Compound, Space group, Method, Volume [Å³/atom]
WAg5Zn4, P4/mmm, PET-OMat-S (machine-learned potential), 16.2